Calculations on tetragonal HfO2:Y,P (P42/nmc, 6.25% Y and 6.25% P relative to all cations) (no applied stress, one SQS realization with cell contents Hf28Y2P2O64) with r2SCAN+rVV10 (remark: the tetragonal cell is distorted, and is tetragonal only on average) yield a volume per cation site of 33.33 Å³.